Computed values

MoW2S3Se3, sheet by GGA-PBEsol (remark: doubtful: the cell and its end members may not have kept one structure) → ΔE<sub>mix</sub> vs. isostructural 2D WSSe and 2D MoSSe -1.945 meV per atom
MoW3S4Se4, sheet by GFN1-xTB (tight binding) (remark: doubtful: the cell and its end members may not have kept one structure) → ΔE<sub>mix</sub> vs. isostructural 2D WSSe and 2D MoSSe -1.194 meV per atom
Mo<sub>2</sub>WS<sub>3</sub>Se<sub>3</sub>, two-dimensional (2D) nanosheet by Stillinger-Weber (force field) (remark: doubtful: the cell and its end members may not have kept one structure) → ΔE<sub>mix</sub> vs. isostructural 2D WSSe and 2D MoSSe 0.045 meV per atom